{"compound": "Sr2CrSbO6", "space_group": "Fm-3m", "method": "r2SCAN+U", "net magnetic moment [μB/atom]": 0.00}
{"compound": "monoclinic As2S2Te", "space_group": "C2, no. 5", "method": "r2SCAN+rVV10", "net magnetic moment [μB/atom]": 0.00}
{"compound": "orthorhombic AgF3Li", "space_group": "Cmmm, no. 65", "method": "r²SCAN", "net magnetic moment [μB/atom]": 0.00}
{"compound": "monoclinic Gd2MoO6", "space_group": "C2/c, no. 15", "method": "r²SCAN", "remark": "the magnetic order is undecided", "net magnetic moment [μB/atom]": 0.00}
{"compound": "tetragonal BaLa2MnS5", "space_group": "I4/mcm, no. 140", "method": "r²SCAN", "net magnetic moment [μB/atom]": 0.00}
{"compound": "monoclinic Li3PaSe4", "space_group": "P2/c, no. 13", "method": "r²SCAN", "net magnetic moment [μB/atom]": 0.00}
{"compound": "SrGa2O4", "space_group": "C2", "method": "r²SCAN", "net magnetic moment [μB/atom]": 0.00}
{"compound": "Ca2Pt3O8", "space_group": "R-3m", "method": "r²SCAN", "net magnetic moment [μB/atom]": 0.00}
{"compound": "trigonal GeMg2O4", "space_group": "P-3m1, no. 164", "method": "r²SCAN", "net magnetic moment [μB/atom]": 0.00}
{"compound": "rhombohedral C2MoTi", "space_group": "R-3m, no. 166", "method": "r²SCAN", "net magnetic moment [μB/atom]": 0.00}
{"compound": "monoclinic Cl2Mn4O7SiTe", "space_group": "P21/m, no. 11", "method": "r2SCAN+U+rVV10", "net magnetic moment [μB/atom]": 0.00}
{"compound": "cubic Co3Fe5", "space_group": "Pn-3m, no. 224", "method": "r²SCAN", "net magnetic moment [μB/atom]": 2.40}
{"compound": "Ba2Ru3O10", "space_group": "C2/m", "method": "r²SCAN", "net magnetic moment [μB/atom]": 0.01}
{"compound": "Ca2NF", "space_group": "R-3m", "method": "r²SCAN", "net magnetic moment [μB/atom]": 0.00}
{"compound": "KC4H4O5N2SF·H2O", "space_group": "P-1", "method": "HSE06+D3", "net magnetic moment [μB/atom]": 0.00}
{"compound": "CeO", "space_group": "Fm-3m", "method": "r²SCAN", "remark": "the magnetic order is undecided", "net magnetic moment [μB/atom]": 0.00}
{"compound": "tetragonal GeSe4Y5", "space_group": "I4/m, no. 87", "method": "r²SCAN", "net magnetic moment [μB/atom]": 0.00}
{"compound": "orthorhombic CdCu2S3SiTe", "space_group": "Pmn21, no. 31", "method": "r²SCAN", "net magnetic moment [μB/atom]": 0.00}
{"compound": "delta′-NTi2", "method": "r²SCAN", "net magnetic moment [μB/atom]": 0.00}
{"compound": "monoclinic MnRu3Si8", "space_group": "C2/m, no. 12", "method": "r²SCAN", "net magnetic moment [μB/atom]": 0.00}
{"compound": "cubic AsNa3S4", "space_group": "I-43m, no. 217", "method": "r²SCAN", "net magnetic moment [μB/atom]": 0.00}
{"compound": "Eu3HgO", "space_group": "Pm-3m", "method": "r²SCAN", "net magnetic moment [μB/atom]": 4.50}
{"compound": "TiGeSi", "space_group": "Cmcm", "method": "r²SCAN", "net magnetic moment [μB/atom]": 0.00}
{"compound": "tetragonal Cr2O6Sr3", "space_group": "I4/mmm, no. 139", "method": "r2SCAN+U", "remark": "the magnetic order is undecided", "net magnetic moment [μB/atom]": 0.00}
{"compound": "La4Se2Br3", "space_group": "P-3m1", "method": "r2SCAN+rVV10", "net magnetic moment [μB/atom]": 0.00}
{"compound": "orthorhombic CoInSn", "space_group": "Pnma, no. 62", "method": "r²SCAN", "net magnetic moment [μB/atom]": 0.00}
{"compound": "ilmenite BiNaO3", "space_group": "R-3, no. 148", "method": "r²SCAN", "net magnetic moment [μB/atom]": 0.00}
{"compound": "orthorhombic O6PbSrTi2", "space_group": "Amm2, no. 38", "method": "r²SCAN", "net magnetic moment [μB/atom]": 0.00}
{"compound": "rhombohedral Au7Tl2", "space_group": "R-3m, no. 166", "method": "r²SCAN", "net magnetic moment [μB/atom]": 0.00}
{"compound": "tetragonal BaLa2O5Pt", "space_group": "P4/mbm, no. 127", "method": "r²SCAN", "net magnetic moment [μB/atom]": 0.00}
{"compound": "orthorhombic Cu3O4Si", "space_group": "Cmme, no. 67", "method": "r2SCAN+U", "net magnetic moment [μB/atom]": 0.00}
{"compound": "perovskite BaS3U", "method": "r²SCAN", "net magnetic moment [μB/atom]": 0.40}